Relaxed structures from a DFT study of the reaction Si-H* + SiCl4 → Si-SiCl3* + HCl (ligand exchange on a hydrogen-ended surface) on Si0.5Ge0.5(100)-(2×1), with one H on each dimer atom

They can include metastable forms and reference structures, such as a clean host or a free molecule. Learned potentials proposed many of the starting structures, and made any amorphous part.

A slab (Cl4Ge28H24Si29), relaxed in r2SCAN+rVV10 with the first 32 atoms held:
85
Lattice="11.0667 0 0 0 11.0667 0 0 0 27.5" pbc="T T F"
H 3.598 0.842 6.015
H 9.121 0.841 6.005
H 4.704 1.916 6.021
H 10.257 1.954 6.036
H 0.807 3.582 6.037
H 6.372 3.599 6.016
H 1.93 4.685 6.029
H 7.483 4.721 6.046
H 9.133 6.326 6.044
H 3.584 6.371 6
H 4.724 7.489 6.036
H 10.237 7.505 6.044
H 0.831 9.102 6.049
H 6.342 9.119 6.042
H 1.928 10.234 6.016
H 7.467 10.225 6.018
Ge 2.767 0 6.959
Ge 8.3 0 6.959
Si 0 2.767 6.959
Ge 5.533 2.767 6.959
Ge 2.767 5.533 6.959
Si 8.3 5.533 6.959
Si 0 8.3 6.959
Si 5.533 8.3 6.959
Si 1.383 1.383 8.343
Ge 6.917 1.383 8.343
Si 4.15 4.15 8.343
Ge 9.683 4.15 8.343
Si 1.383 6.917 8.343
Si 6.917 6.917 8.343
Ge 4.15 9.683 8.343
Ge 9.683 9.683 8.343
Si 2.724 2.806 9.674
Si 0.049 5.511 9.702
Ge 5.535 5.532 9.721
Ge 2.753 8.279 9.742
Si 8.259 8.304 9.687
Si 5.551 11.048 9.713
Ge 11.064 0.046 9.762
Ge 8.333 2.74 9.788
Ge 4.118 1.383 10.983
Ge 9.664 6.899 10.984
Si 1.361 4.121 11.133
Si 6.935 4.162 11.061
Si 1.394 9.703 11.058
Si 9.715 1.398 11.234
Ge 4.163 6.92 11.218
Ge 6.913 9.673 11.167
Ge 5.536 2.771 12.363
Si 8.282 5.543 12.358
Ge 11.049 8.325 12.362
Si 2.769 11.059 12.356
Si 0.033 2.761 12.591
Ge 2.724 5.486 12.6
Si 5.544 8.312 12.629
Ge 8.344 11.062 12.649
Si 1.46 1.283 13.832
Si 6.99 6.848 13.833
Si 4.092 9.775 13.826
Ge 6.827 1.443 13.944
Ge 4.215 4.076 13.932
Ge 9.627 4.238 13.863
Ge 1.286 6.976 13.913
Si 9.785 9.605 13.924
Si 4.991 0.455 15.113
Ge 3.261 2.181 15.147
Si 6.04 5.1 15.09
Si 10.527 6.052 15.136
Ge 8.797 7.778 15.123
Ge 2.289 8.85 15.101
Si 0.542 10.559 15.064
Ge 7.744 3.356 15.154
H 5.331 0.035 16.504
H 5.698 5.508 16.485
H 10.874 5.667 16.535
H 2.682 8.514 16.549
H 0.256 10.92 16.478
H 2.849 2.529 16.585
H 8.094 3.075 16.62
H 8.366 8.134 16.554
Cl 8.484 0.199 17.432
Cl 10.841 2.557 17.616
Si 9.662 1.29 18.669
Cl 10.83 0.036 19.74
Cl 8.486 2.365 19.914

A slab (Cl4Ge28H24Si29), relaxed in r2SCAN+rVV10 with the first 32 atoms held:
85
Lattice="11.0667 0 0 0 11.0667 0 0 0 27.5" pbc="T T F"
H 3.598 0.842 6.015
H 9.121 0.841 6.005
H 4.704 1.916 6.021
H 10.257 1.954 6.036
H 0.807 3.582 6.037
H 6.372 3.599 6.016
H 1.93 4.685 6.029
H 7.483 4.721 6.046
H 9.133 6.326 6.044
H 3.584 6.371 6
H 4.724 7.489 6.036
H 10.237 7.505 6.044
H 0.831 9.102 6.049
H 6.342 9.119 6.042
H 1.928 10.234 6.016
H 7.467 10.225 6.018
Ge 2.767 0 6.959
Ge 8.3 0 6.959
Si 0 2.767 6.959
Ge 5.533 2.767 6.959
Ge 2.767 5.533 6.959
Si 8.3 5.533 6.959
Si 0 8.3 6.959
Si 5.533 8.3 6.959
Si 1.383 1.383 8.343
Ge 6.917 1.383 8.343
Si 4.15 4.15 8.343
Ge 9.683 4.15 8.343
Si 1.383 6.917 8.343
Si 6.917 6.917 8.343
Ge 4.15 9.683 8.343
Ge 9.683 9.683 8.343
Si 2.724 2.806 9.675
Si 0.049 5.513 9.702
Ge 5.533 5.535 9.721
Ge 2.755 8.279 9.741
Si 8.257 8.303 9.689
Si 5.55 11.045 9.713
Ge 11.065 0.046 9.761
Ge 8.333 2.742 9.787
Ge 4.117 1.379 10.983
Ge 9.664 6.899 10.986
Si 1.365 4.127 11.133
Si 6.935 4.166 11.06
Si 1.398 9.702 11.055
Si 9.715 1.399 11.229
Ge 4.164 6.922 11.222
Ge 6.905 9.666 11.171
Ge 5.537 2.77 12.355
Si 8.278 5.547 12.362
Ge 11.055 8.324 12.358
Si 2.769 11.056 12.359
Si 0.034 2.766 12.581
Ge 2.727 5.494 12.608
Si 5.537 8.308 12.647
Ge 8.34 11.059 12.634
Si 1.457 1.288 13.822
Si 4.08 9.776 13.847
Ge 6.828 1.439 13.93
Ge 4.223 4.073 13.927
Ge 9.63 4.239 13.855
Si 6.99 6.843 13.853
Ge 1.287 6.986 13.925
Si 9.783 9.607 13.904
Si 4.991 0.467 15.11
Ge 3.255 2.186 15.14
Si 6.056 5.07 15.095
Si 10.526 6.051 15.135
Ge 8.807 7.787 15.121
Ge 2.26 8.876 15.126
Si 0.506 10.592 15.069
Ge 7.772 3.324 15.16
H 5.343 0.072 16.505
H 5.674 5.46 16.479
H 10.866 5.656 16.534
H 0.158 11.003 16.462
H 2.834 2.535 16.576
H 8.175 2.985 16.605
H 8.41 8.177 16.55
H 2.644 8.533 16.574
Cl 5.597 8.36 17.832
Cl 7.661 5.946 18.784
Cl 4.394 5.614 19.223
Si 5.94 6.92 19.215
Cl 6.1 7.773 21.042

A slab (Cl4Ge28H24Si29), relaxed in r2SCAN+rVV10 with the first 32 atoms held:
85
Lattice="11.0667 0 0 0 11.0667 0 0 0 27.5" pbc="T T F"
H 3.598 0.842 6.015
H 9.121 0.841 6.006
H 4.704 1.916 6.021
H 10.257 1.954 6.036
H 0.807 3.582 6.037
H 6.372 3.599 6.017
H 1.93 4.685 6.029
H 7.483 4.721 6.046
H 9.133 6.326 6.044
H 3.584 6.371 6
H 4.724 7.488 6.036
H 10.237 7.505 6.044
H 0.831 9.102 6.049
H 6.342 9.119 6.042
H 1.928 10.234 6.017
H 7.467 10.225 6.018
Ge 2.767 0 6.959
Ge 8.3 0 6.959
Si 0 2.767 6.959
Ge 5.533 2.767 6.959
Ge 2.767 5.533 6.959
Si 8.3 5.533 6.959
Si 0 8.3 6.959
Si 5.533 8.3 6.959
Si 1.383 1.383 8.343
Ge 6.917 1.383 8.343
Si 4.15 4.15 8.343
Ge 9.683 4.15 8.343
Si 1.383 6.917 8.343
Si 6.917 6.917 8.343
Ge 4.15 9.683 8.343
Ge 9.683 9.683 8.343
Si 2.724 2.807 9.676
Si 0.051 5.512 9.704
Ge 5.533 5.533 9.72
Ge 2.753 8.277 9.741
Si 8.259 8.302 9.689
Si 5.549 11.047 9.715
Ge 11.065 0.047 9.759
Ge 8.334 2.741 9.786
Ge 4.117 1.384 10.987
Ge 9.666 6.899 10.988
Si 1.367 4.127 11.14
Si 6.934 4.164 11.057
Si 1.396 9.702 11.053
Si 9.722 1.405 11.228
Ge 4.156 6.913 11.219
Ge 6.906 9.666 11.167
Ge 5.535 2.778 12.363
Si 8.28 5.541 12.357
Ge 11.056 8.325 12.361
Si 2.766 11.056 12.356
Si 0.04 2.767 12.591
Ge 2.726 5.489 12.626
Si 5.531 8.299 12.629
Ge 8.347 11.065 12.623
Si 1.463 1.285 13.832
Si 6.98 6.838 13.833
Si 4.081 9.765 13.826
Ge 6.839 1.438 13.919
Ge 9.631 4.242 13.863
Ge 1.282 6.988 13.937
Si 9.781 9.618 13.9
Ge 4.227 4.071 13.956
Si 5.019 0.434 15.089
Ge 3.29 2.147 15.137
Si 6.068 5.078 15.114
Si 10.493 6.083 15.126
Ge 8.775 7.807 15.099
Ge 2.267 8.879 15.125
Si 0.508 10.589 15.074
Ge 7.773 3.322 15.161
H 5.367 0.024 16.481
H 5.734 5.496 16.507
H 10.777 5.739 16.544
H 8.355 8.173 16.53
H 0.158 10.99 16.468
H 2.918 2.431 16.596
H 8.168 2.973 16.605
H 2.671 8.548 16.571
Cl 2.576 5.339 17.397
Cl 0.193 3.009 17.602
Si 1.426 4.232 18.646
Cl 2.626 3.11 19.824
Cl 0.312 5.474 19.788

A slab (Cl3Ge28H23Si29), relaxed in r2SCAN+rVV10 with the first 32 atoms held:
83
Lattice="11.0667 0 0 0 11.0667 0 0 0 27.5" pbc="T T F"
H 3.598 0.842 6.015
H 9.121 0.841 6.005
H 4.704 1.916 6.021
H 10.257 1.954 6.036
H 0.807 3.582 6.037
H 6.372 3.599 6.017
H 1.93 4.685 6.029
H 7.483 4.721 6.046
H 9.133 6.326 6.044
H 3.584 6.371 6
H 4.724 7.489 6.036
H 10.237 7.505 6.044
H 0.831 9.102 6.049
H 6.342 9.119 6.042
H 1.928 10.234 6.017
H 7.467 10.225 6.018
Ge 2.767 0 6.959
Ge 8.3 0 6.959
Si 0 2.767 6.959
Ge 5.533 2.767 6.959
Ge 2.767 5.533 6.959
Si 8.3 5.533 6.959
Si 0 8.3 6.959
Si 5.533 8.3 6.959
Si 1.383 1.383 8.343
Ge 6.917 1.383 8.343
Si 4.15 4.15 8.343
Ge 9.683 4.15 8.343
Si 1.383 6.917 8.343
Si 6.917 6.917 8.343
Ge 4.15 9.683 8.343
Ge 9.683 9.683 8.343
Si 2.724 2.806 9.676
Si 0.05 5.513 9.7
Ge 5.534 5.534 9.721
Ge 2.755 8.277 9.741
Si 8.257 8.304 9.69
Si 5.549 11.046 9.713
Ge 11.065 0.045 9.761
Ge 8.333 2.741 9.786
Ge 4.116 1.379 10.984
Ge 9.668 6.901 10.983
Si 1.364 4.13 11.135
Si 6.934 4.164 11.06
Si 1.399 9.701 11.055
Si 9.714 1.398 11.229
Ge 4.166 6.921 11.222
Ge 6.902 9.668 11.172
Ge 5.537 2.77 12.359
Si 8.284 5.544 12.354
Ge 11.056 8.323 12.358
Si 2.772 11.051 12.36
Si 0.034 2.765 12.579
Ge 2.724 5.5 12.611
Si 5.533 8.311 12.649
Ge 8.338 11.06 12.637
Si 1.457 1.287 13.814
Si 7.004 6.851 13.837
Ge 6.821 1.438 13.936
Ge 4.211 4.066 13.93
Ge 9.632 4.242 13.854
Ge 1.29 6.991 13.929
Si 9.781 9.607 13.902
Si 4.076 9.772 13.856
Si 4.99 0.458 15.119
Ge 3.251 2.173 15.147
Si 6.06 5.078 15.075
Si 10.535 6.048 15.135
Ge 8.818 7.781 15.123
Ge 2.247 8.885 15.134
Si 0.5 10.599 15.063
Ge 7.777 3.322 15.168
H 5.345 0.062 16.513
H 10.873 5.65 16.533
H 0.149 11.015 16.453
H 2.814 2.506 16.578
H 8.167 3 16.618
H 8.425 8.157 16.555
H 2.604 8.554 16.587
Si 5.368 5.89 17.154
Cl 5.495 7.943 17.215
Cl 3.395 5.436 17.505
Cl 6.474 5.161 18.713

A slab (Cl3Ge28H23Si29), relaxed in r2SCAN+rVV10 with the first 32 atoms held:
83
Lattice="11.0667 0 0 0 11.0667 0 0 0 27.5" pbc="T T F"
H 3.598 0.842 6.015
H 9.121 0.841 6.005
H 4.704 1.916 6.021
H 10.257 1.954 6.036
H 0.807 3.582 6.037
H 6.372 3.599 6.017
H 1.93 4.685 6.029
H 7.483 4.721 6.046
H 9.133 6.326 6.044
H 3.584 6.371 6
H 4.724 7.489 6.036
H 10.237 7.505 6.044
H 0.831 9.102 6.049
H 6.342 9.119 6.042
H 1.928 10.234 6.017
H 7.467 10.225 6.018
Ge 2.767 0 6.959
Ge 8.3 0 6.959
Si 0 2.767 6.959
Ge 5.533 2.767 6.959
Ge 2.767 5.533 6.959
Si 8.3 5.533 6.959
Si 0 8.3 6.959
Si 5.533 8.3 6.959
Si 1.383 1.383 8.343
Ge 6.917 1.383 8.343
Si 4.15 4.15 8.343
Ge 9.683 4.15 8.343
Si 1.383 6.917 8.343
Si 6.917 6.917 8.343
Ge 4.15 9.683 8.343
Ge 9.683 9.683 8.343
Si 2.725 2.807 9.677
Si 0.05 5.509 9.7
Ge 5.534 5.532 9.721
Ge 2.754 8.279 9.741
Si 8.258 8.305 9.687
Si 5.546 11.049 9.715
Ge 11.065 0.045 9.761
Ge 8.334 2.739 9.786
Ge 4.118 1.385 10.99
Ge 9.662 6.894 10.976
Si 1.367 4.128 11.136
Si 6.935 4.16 11.057
Si 1.395 9.701 11.058
Si 9.716 1.397 11.232
Ge 4.163 6.921 11.22
Ge 6.905 9.671 11.169
Ge 11.053 8.311 12.349
Ge 5.545 2.772 12.365
Si 8.28 5.542 12.352
Si 2.763 11.061 12.363
Si 0.03 2.769 12.584
Ge 2.731 5.493 12.612
Si 5.534 8.31 12.639
Ge 8.337 11.063 12.641
Si 1.462 1.307 13.836
Si 6.99 6.841 13.836
Si 4.081 9.782 13.842
Ge 6.837 1.445 13.948
Ge 4.231 4.077 13.933
Ge 9.626 4.24 13.853
Ge 1.282 6.983 13.925
Si 9.772 9.584 13.888
Si 0.501 10.579 15.037
Si 4.999 0.461 15.118
Si 6.057 5.088 15.104
Si 10.524 6.045 15.136
Ge 8.799 7.769 15.121
Ge 2.269 8.869 15.129
Ge 3.274 2.191 15.153
Ge 7.771 3.344 15.173
H 5.339 0.043 16.509
H 5.707 5.504 16.494
H 10.864 5.647 16.533
H 8.37 8.127 16.546
H 2.883 2.555 16.587
H 8.17 3.05 16.624
H 2.648 8.546 16.58
Cl 8.667 0.1 17.09
Si 10.725 0.055 17.148
Cl 0.244 1.895 17.831
Cl 0.179 9.718 18.547

A slab (Cl3Ge28H23Si29), relaxed in r2SCAN+rVV10 with the first 32 atoms held:
83
Lattice="11.0667 0 0 0 11.0667 0 0 0 27.5" pbc="T T F"
H 3.598 0.842 6.015
H 9.121 0.841 6.005
H 4.704 1.916 6.021
H 10.257 1.954 6.036
H 0.807 3.582 6.037
H 6.372 3.599 6.017
H 1.93 4.685 6.029
H 7.483 4.721 6.046
H 9.133 6.326 6.044
H 3.584 6.371 6
H 4.724 7.489 6.036
H 10.237 7.505 6.044
H 0.831 9.102 6.049
H 6.342 9.119 6.042
H 1.928 10.234 6.017
H 7.467 10.225 6.018
Ge 2.767 0 6.959
Ge 8.3 0 6.959
Si 0 2.767 6.959
Ge 5.533 2.767 6.959
Ge 2.767 5.533 6.959
Si 8.3 5.533 6.959
Si 0 8.3 6.959
Si 5.533 8.3 6.959
Si 1.383 1.383 8.343
Ge 6.917 1.383 8.343
Si 4.15 4.15 8.343
Ge 9.683 4.15 8.343
Si 1.383 6.917 8.343
Si 6.917 6.917 8.343
Ge 4.15 9.683 8.343
Ge 9.683 9.683 8.343
Si 2.726 2.807 9.673
Si 0.052 5.513 9.702
Ge 5.533 5.534 9.724
Ge 2.756 8.276 9.741
Si 8.257 8.301 9.687
Si 5.549 11.045 9.714
Ge 11.064 0.046 9.76
Ge 8.329 2.745 9.788
Ge 4.116 1.382 10.982
Ge 9.666 6.899 10.983
Si 1.374 4.133 11.133
Si 6.931 4.166 11.069
Si 1.398 9.7 11.051
Si 9.712 1.403 11.226
Ge 4.164 6.92 11.228
Ge 6.9 9.658 11.167
Ge 5.529 2.771 12.368
Si 8.284 5.548 12.363
Ge 11.057 8.322 12.355
Si 2.771 11.053 12.352
Si 0.042 2.771 12.568
Ge 2.728 5.5 12.627
Ge 8.334 11.053 12.619
Si 5.532 8.305 12.655
Si 1.458 1.292 13.802
Ge 9.651 4.247 13.847
Ge 6.819 1.416 13.922
Si 7.003 6.849 13.859
Ge 1.281 6.994 13.938
Si 9.778 9.611 13.888
Si 4.074 9.778 13.85
Ge 4.214 4.064 13.961
Si 0.491 10.611 15.049
Si 4.988 0.456 15.126
Ge 7.812 3.281 15.126
Si 6.104 5.037 15.083
Ge 8.81 7.805 15.127
Ge 2.239 8.9 15.124
Ge 3.241 2.166 15.155
Si 10.522 6.059 15.15
H 0.139 11.027 16.438
H 5.348 0.043 16.513
H 10.865 5.658 16.545
H 8.389 8.226 16.539
H 2.768 2.498 16.574
H 8.197 2.955 16.577
H 2.593 8.598 16.583
Si 5.823 5.398 17.356
Cl 4.547 6.935 17.806
Cl 5.091 3.689 18.226
Cl 7.622 5.806 18.256

A slab (Cl3Ge28H23Si29), relaxed in r2SCAN+rVV10 with the first 32 atoms held:
83
Lattice="11.0667 0 0 0 11.0667 0 0 0 27.5" pbc="T T F"
H 3.598 0.842 6.015
H 9.121 0.841 6.006
H 4.704 1.916 6.021
H 10.257 1.954 6.036
H 0.807 3.582 6.037
H 6.372 3.599 6.017
H 1.93 4.685 6.029
H 7.483 4.721 6.046
H 9.133 6.326 6.044
H 3.584 6.371 6
H 4.724 7.488 6.036
H 10.237 7.505 6.044
H 0.831 9.102 6.049
H 6.342 9.119 6.042
H 1.928 10.234 6.017
H 7.467 10.225 6.018
Ge 2.767 0 6.959
Ge 8.3 0 6.959
Si 0 2.767 6.959
Ge 5.533 2.767 6.959
Ge 2.767 5.533 6.959
Si 8.3 5.533 6.959
Si 0 8.3 6.959
Si 5.533 8.3 6.959
Si 1.383 1.383 8.343
Ge 6.917 1.383 8.343
Si 4.15 4.15 8.343
Ge 9.683 4.15 8.343
Si 1.383 6.917 8.343
Si 6.917 6.917 8.343
Ge 4.15 9.683 8.343
Ge 9.683 9.683 8.343
Si 2.725 2.807 9.677
Si 0.052 5.512 9.7
Ge 5.534 5.534 9.723
Ge 2.754 8.276 9.742
Si 8.257 8.303 9.688
Si 5.547 11.048 9.714
Ge 11.065 0.045 9.761
Ge 8.33 2.741 9.787
Ge 4.116 1.383 10.989
Ge 9.669 6.901 10.979
Si 1.37 4.131 11.135
Si 6.933 4.164 11.065
Si 1.397 9.7 11.057
Si 9.714 1.399 11.229
Ge 4.164 6.92 11.225
Ge 6.899 9.663 11.169
Ge 5.53 2.779 12.372
Si 8.291 5.543 12.353
Ge 11.05 8.325 12.358
Si 2.773 11.05 12.363
Si 0.039 2.766 12.577
Ge 2.726 5.501 12.621
Ge 8.333 11.056 12.628
Si 5.531 8.306 12.653
Si 1.459 1.291 13.815
Si 7.009 6.845 13.837
Ge 6.818 1.426 13.928
Ge 9.641 4.241 13.853
Ge 1.278 6.993 13.931
Si 9.775 9.608 13.901
Si 4.072 9.768 13.865
Ge 4.208 4.073 13.961
Si 4.99 0.456 15.128
Si 6.093 5.058 15.079
Si 10.525 6.052 15.144
Ge 8.81 7.788 15.127
Ge 2.231 8.89 15.135
Si 0.489 10.607 15.06
Ge 3.248 2.171 15.162
Ge 7.794 3.295 15.153
H 5.349 0.059 16.519
H 10.864 5.654 16.54
H 0.142 11.019 16.452
H 2.801 2.496 16.592
H 8.175 2.969 16.603
H 8.394 8.174 16.55
H 2.563 8.562 16.593
Si 5.726 5.842 17.239
Cl 5.32 7.856 17.203
Cl 4.154 4.914 18.169
Cl 7.395 5.6 18.407

A slab (Cl3Ge28H23Si29), relaxed in r2SCAN+rVV10 with the first 32 atoms held:
83
Lattice="11.0667 0 0 0 11.0667 0 0 0 27.5" pbc="T T F"
H 3.598 0.842 6.015
H 9.121 0.841 6.006
H 4.704 1.916 6.021
H 10.257 1.954 6.036
H 0.807 3.582 6.037
H 6.372 3.599 6.017
H 1.93 4.685 6.029
H 7.483 4.721 6.046
H 9.133 6.326 6.044
H 3.584 6.371 6
H 4.724 7.488 6.036
H 10.237 7.505 6.044
H 0.831 9.102 6.049
H 6.342 9.119 6.042
H 1.928 10.234 6.017
H 7.467 10.225 6.018
Ge 2.767 0 6.959
Ge 8.3 0 6.959
Si 0 2.767 6.959
Ge 5.533 2.767 6.959
Ge 2.767 5.533 6.959
Si 8.3 5.533 6.959
Si 0 8.3 6.959
Si 5.533 8.3 6.959
Si 1.383 1.383 8.343
Ge 6.917 1.383 8.343
Si 4.15 4.15 8.343
Ge 9.683 4.15 8.343
Si 1.383 6.917 8.343
Si 6.917 6.917 8.343
Ge 4.15 9.683 8.343
Ge 9.683 9.683 8.343
Si 2.726 2.808 9.673
Si 0.049 5.513 9.703
Ge 5.533 5.534 9.725
Ge 2.755 8.275 9.741
Si 8.259 8.302 9.687
Si 5.55 11.044 9.712
Ge 11.064 0.046 9.761
Ge 8.328 2.744 9.788
Ge 4.117 1.381 10.978
Ge 9.663 6.901 10.986
Si 1.374 4.134 11.133
Si 6.931 4.166 11.069
Si 1.396 9.697 11.052
Si 9.712 1.403 11.226
Ge 4.163 6.919 11.227
Ge 6.901 9.658 11.168
Si 2.769 11.054 12.348
Ge 5.531 2.767 12.364
Si 8.279 5.549 12.367
Ge 11.056 8.321 12.359
Si 0.041 2.772 12.567
Ge 2.729 5.5 12.626
Ge 8.335 11.053 12.623
Si 5.53 8.306 12.655
Si 1.458 1.293 13.8
Ge 9.65 4.248 13.845
Si 4.073 9.781 13.847
Ge 6.819 1.417 13.926
Si 6.997 6.851 13.869
Ge 1.284 6.995 13.942
Si 9.779 9.609 13.892
Ge 4.214 4.06 13.951
Si 4.985 0.459 15.126
Ge 7.813 3.285 15.13
Si 6.095 5.032 15.084
Si 10.522 6.058 15.15
Ge 8.81 7.803 15.132
Ge 2.241 8.904 15.126
Si 0.49 10.614 15.05
Ge 3.238 2.17 15.152
H 0.144 11.029 16.442
H 5.34 0.044 16.513
H 10.857 5.653 16.545
H 8.397 8.222 16.545
H 2.767 2.507 16.571
H 8.2 2.971 16.583
H 2.606 8.611 16.584
Si 5.713 5.282 17.357
Cl 4.157 6.537 17.802
Cl 5.267 3.439 18.15
Cl 7.38 5.968 18.334
